First-principles data

compound & symmetry & system & theory & remark & lowest zone-center optical phonon frequency (negative if imaginary) [cm^-1] \\
\hline
Ag1 Hf1 Ir1 & Cmcm & - & SevenNet-0 (machine-learned potential) & doubtful: it relaxed to a cell whose proportions differ from the given one's by over 8% & 20.77 \\
Ba5Sb2OSe & P4/mmm & - & SevenNet-0 (machine-learned potential) & - & -107.3 \\
Cl3 Cs1 Hg1 & Pm$\bar{3}$m & at the lattice parameters of CsPbCl$_3$ & PBEsol & - & -35.53 \\
V4ZnC2As & P-6m2 & - & PBEsol & - & 103.6 \\
C2 Si2 Y3 & I4/mmm & at the lattice parameters of U$_3$Si$_2$C$_2$ & SevenNet-l3i5 (machine-learned potential) & - & 71.35 \\
Co2AlIn & P-3m1 & - & MACE-MPA-0 (machine-learned potential) & - & 83.41 \\
As4 Pt4 Y3 & Immm & - & PBEsol & - & -74.22 \\
Nb4W2Mo3 & P-3m1 & - & PET-OMAD-S (machine-learned potential) & - & 99.17 \\